Q: What does r²SCAN give for the Lu<sub>3</sub>SiSe<sub>2</sub> (0001) surface [P-3m1]?
A: The surface energy γ is 1.0 J/m^2.